r2SCAN predicts that Ba2PbF8 in Cm has a Ba 5p electron count per atom (filled states) of 5.9, a normalized first moment of the occupied Ba 5p projected density of states about the VBM of -8.33 eV, a Pb 6s electron count per atom (filled states) of 0.8, a normalized first moment of the occupied Pb 6s projected density of states about the VBM of -6.36 eV, a Pb 6p electron count per atom (filled states) of 0.7 and a normalized first moment of the occupied Pb 6p projected density of states about the VBM of -3.30 eV. r2SCAN gives YZrPd₂ in P4/mmm, tetragonal an Y 4d electron count per atom (filled states) of 2.0, a normalized first moment of the occupied Y 4d projected density of states about E_F of -2.19 eV, a Zr 4d electron count per atom (filled states) of 2.9, a normalized first moment of the occupied Zr 4d projected density of states about E_F of -2.71 eV, a Pd 4d electron count per atom (filled states) of 9.2 and a normalized first moment of the occupied Pd 4d projected density of states about E_F of -3.68 eV. r²SCAN+rVV10 gives Na₂PbInCl₅ in Cmc2₁, orthorhombic a Pb 6s electron count per atom (filled states) of 2.0, a normalized first moment of the occupied Pb 6s projected density of states about the VBM of -6.53 eV, a Pb 6p electron count per atom (filled states) of 1.3, an In 5s electron count per atom (filled states) of 1.9, a normalized first moment of the occupied In 5s projected density of states about the VBM of -2.06 eV and an In 5p electron count per atom (filled states) of 0.8. r2SCAN gives Y₄CO₃ in P2/c, monoclinic an Y 4d electron count per atom (filled states) of 1.7, a normalized first moment of the occupied Y 4d projected density of states about E_F of -3.98 eV, a C 2p electron count per atom (filled states) of 3.3, a normalized first moment of the occupied C 2p projected density of states about E_F of -2.76 eV, an O 2p electron count per atom (filled states) of 4.9 and a normalized first moment of the occupied O 2p projected density of states about E_F of -6.30 eV. r2SCAN gives RhIn5 in Pmma a Rh 4d electron count per atom (filled states) of 8.5, a normalized first moment of the occupied Rh 4d projected density of states about E_F of -2.56 eV, an In 5s electron count per atom (filled states) of 1.1, a normalized first moment of the occupied In 5s projected density of states about E_F of -5.29 eV, an In 5p electron count per atom (filled states) of 1.8 and a normalized first moment of the occupied In 5p projected density of states about E_F of -3.54 eV. r²SCAN+rVV10 gives SrPbSn₂Cl₈ in P1̄, triclinic a Cl 3p electron count per atom (filled states) of 5.5 and a normalized first moment of the occupied Cl 3p projected density of states about the VBM of -2.29 eV. r2SCAN predicts that ScPdAgAu in I4̄m2, tetragonal has a Sc 3d electron count per atom (filled states) of 1.8, a normalized first moment of the occupied Sc 3d projected density of states about E_F of -2.67 eV, a Pd 4d electron count per atom (filled states) of 9.4, a normalized first moment of the occupied Pd 4d projected density of states about E_F of -3.11 eV, an Ag 4d electron count per atom (filled states) of 9.8 and a normalized first moment of the occupied Ag 4d projected density of states about E_F of -5.36 eV. r2SCAN gives Sr₃Ga₂ZrO₈ in P3̄m1, trigonal a Ga 4s electron count per atom (filled states) of 0.5, a normalized first moment of the occupied Ga 4s projected density of states about the VBM of -5.37 eV, a Ga 4p electron count per atom (filled states) of 0.8, a normalized first moment of the occupied Ga 4p projected density of states about the VBM of -3.01 eV, a Zr 4d electron count per atom (filled states) of 1.9 and a normalized first moment of the occupied Zr 4d projected density of states about the VBM of -3.34 eV. r²SCAN+rVV10 gives Ba₄Bi₂S in C2/m, monoclinic a S 3p electron count per atom (filled states) of 5.5 and a normalized first moment of the occupied S 3p projected density of states about the VBM of -3.09 eV. r2SCAN predicts that Ni₄Ge₃Si in P2₁/m, monoclinic has a Si 3p electron count per atom (filled states) of 2.8 and a normalized first moment of the occupied Si 3p projected density of states about E_F of -4.39 eV. r2SCAN predicts that Ga6(BO3)5F3 in P63/m has an O 2p electron count per atom (filled states) of 4.9, a normalized first moment of the occupied O 2p projected density of states about the VBM of -2.60 eV, a F 2p electron count per atom (filled states) of 5.5 and a normalized first moment of the occupied F 2p projected density of states about the VBM of -2.75 eV. r2SCAN gives LiVPt₆ in P4/mmm, tetragonal a V 3d electron count per atom (filled states) of 3.8, a normalized first moment of the occupied V 3d projected density of states about E_F of -2.57 eV, a Pt 5d electron count per atom (filled states) of 8.9 and a normalized first moment of the occupied Pt 5d projected density of states about E_F of -3.69 eV. r2SCAN predicts that CaMnCoC₂ in I4̄m2, tetragonal has a Mn 3d electron count per atom (filled states) of 5.8, a normalized first moment of the occupied Mn 3d projected density of states about E_F of -3.08 eV, a Co 3d electron count per atom (filled states) of 7.8, a normalized first moment of the occupied Co 3d projected density of states about E_F of -2.64 eV, a C 2p electron count per atom (filled states) of 3.5 and a normalized first moment of the occupied C 2p projected density of states about E_F of -4.46 eV. r²SCAN+U gives Cs₂MnP₂O₇ in Pnma, orthorhombic a Cs 5p electron count per atom (filled states) of 6.0, a normalized first moment of the occupied Cs 5p projected density of states about the VBM of -7.25 eV, a Mn 3d electron count per atom (filled states) of 5.2, a normalized first moment of the occupied Mn 3d projected density of states about the VBM of -1.92 eV, a P 3p electron count per atom (filled states) of 1.1 and a normalized first moment of the occupied P 3p projected density of states about the VBM of -5.94 eV. r²SCAN+rVV10 gives Na3CeY3Se8 in R-3m a Ce 5d electron count per atom (filled states) of 2.2, a Ce 4f electron count per atom (filled states) of 1.0, a normalized first moment of the occupied Ce 4f projected density of states about the VBM of -0.49 eV, an Y 4d electron count per atom (filled states) of 1.8, a Se 4p electron count per atom (filled states) of 4.8 and a normalized first moment of the occupied Se 4p projected density of states about the VBM of -1.43 eV. r2SCAN predicts that ScV₂Ni₉ in P4/mmm, tetragonal has a Sc 3d electron count per atom (filled states) of 2.1, a normalized first moment of the occupied Sc 3d projected density of states about E_F of -3.07 eV, a V 3d electron count per atom (filled states) of 3.9, a normalized first moment of the occupied V 3d projected density of states about E_F of -2.94 eV, a Ni 3d electron count per atom (filled states) of 8.8 and a normalized first moment of the occupied Ni 3d projected density of states about E_F of -2.48 eV. r²SCAN+U gives Mg30MnVO32 in P4/mmm a Mn 3d electron count per atom (filled states) of 5.2, a normalized first moment of the occupied Mn 3d projected density of states about the VBM of -3.64 eV, a V 3d electron count per atom (filled states) of 3.6, a normalized first moment of the occupied V 3d projected density of states about the VBM of -1.10 eV, an O 2p electron count per atom (filled states) of 5.5 and a normalized first moment of the occupied O 2p projected density of states about the VBM of -4.95 eV. r2SCAN predicts that NbV₇Mo₄ in P1̄, triclinic has a Nb 4d electron count per atom (filled states) of 4.4, a normalized first moment of the occupied Nb 4d projected density of states about E_F of -1.99 eV, a V 3d electron count per atom (filled states) of 3.9, a normalized first moment of the occupied V 3d projected density of states about E_F of -1.42 eV, a Mo 4d electron count per atom (filled states) of 5.4 and a normalized first moment of the occupied Mo 4d projected density of states about E_F of -2.31 eV. r2SCAN predicts that Zr₁₀MoBi₅ in I422, tetragonal has a Zr 4d electron count per atom (filled states) of 3.2, a normalized first moment of the occupied Zr 4d projected density of states about E_F of -1.63 eV, a Mo 4d electron count per atom (filled states) of 5.3, a normalized first moment of the occupied Mo 4d projected density of states about E_F of -1.90 eV, a Bi 6s electron count per atom (filled states) of 1.6 and a normalized first moment of the occupied Bi 6s projected density of states about E_F of -11.79 eV. r²SCAN+rVV10 predicts that Ba₆PS₂I₃ in C2/m, monoclinic has a Ba 5p electron count per atom (filled states) of 6.0, a normalized first moment of the occupied Ba 5p projected density of states about E_F of -14.74 eV, a P 3p electron count per atom (filled states) of 5.0, a normalized first moment of the occupied P 3p projected density of states about E_F of -2.29 eV, a S 3p electron count per atom (filled states) of 5.4 and a normalized first moment of the occupied S 3p projected density of states about E_F of -3.99 eV. r2SCAN gives RbHS₂O₇ in P2₁/c, monoclinic a Rb 4p electron count per atom (filled states) of 6.0, a normalized first moment of the occupied Rb 4p projected density of states about the VBM of -7.54 eV, a H 1s electron count per atom (filled states) of 0.4, a normalized first moment of the occupied H 1s projected density of states about the VBM of -8.73 eV, a S 3p electron count per atom (filled states) of 1.4 and a normalized first moment of the occupied S 3p projected density of states about the VBM of -6.33 eV. r2SCAN predicts that PdAs₂ in C2/c, monoclinic has a Pd 4d electron count per atom (filled states) of 9.2, a normalized first moment of the occupied Pd 4d projected density of states about the VBM of -2.92 eV, an As 4s electron count per atom (filled states) of 1.6, a normalized first moment of the occupied As 4s projected density of states about the VBM of -11.00 eV, an As 4p electron count per atom (filled states) of 3.3 and a normalized first moment of the occupied As 4p projected density of states about the VBM of -3.40 eV. r2SCAN predicts that SnGeSiO₆ in P312, trigonal has a Sn 5s electron count per atom (filled states) of 0.7, a normalized first moment of the occupied Sn 5s projected density of states about the VBM of -7.19 eV, a Sn 5p electron count per atom (filled states) of 0.9, a normalized first moment of the occupied Sn 5p projected density of states about the VBM of -4.60 eV, a Ge 4s electron count per atom (filled states) of 0.6 and a normalized first moment of the occupied Ge 4s projected density of states about the VBM of -7.78 eV. r²SCAN+U predicts that perovskite TmCrO₃ has a Tm 5d electron count per atom (filled states) of 1.2, a normalized first moment of the occupied Tm 5d projected density of states about the VBM of -3.90 eV, a Cr 3d electron count per atom (filled states) of 4.1, a normalized first moment of the occupied Cr 3d projected density of states about the VBM of -2.29 eV, an O 2p electron count per atom (filled states) of 5.0 and a normalized first moment of the occupied O 2p projected density of states about the VBM of -3.34 eV.